First-principles data

compound, symmetry, theory, calculated min. direct gap [eV], lab value
lonsdaleite (C), P63/mmc, GW (G0W0 from PBEsol), 6.643, C (diamond): smallest direct gap = 7.3 eV (E0' transition)